DFT (r2SCAN) run on Y₁₀RhAl₃ (P6₃/mmc) finished: volume = 28 Å³ per atom
DFT (r2SCAN) run on Y₂Co₃Ga₉ (Cmcm) finished: volume = 15 Å³ per atom